Computed values

We ran DFT (LDA) on a neutral Ni-on-Y antisite in Y2Ni3ZnGa4 in P-4m2 (30-atom cell) and found that its DOS within ~0.4 eV of EF is 0.633 states/eV per atom.
We ran MS-PBEl on a neutral Si-on-Ni antisite (next to 3 Ge and 3 Ni) in Sr2Ni4GeSi in P-3m1 (32-atom cell, from the pure elements) (remark: doubtful: it includes the strain energy of another functional's geometry) and found that its E_f is 0.23 eV.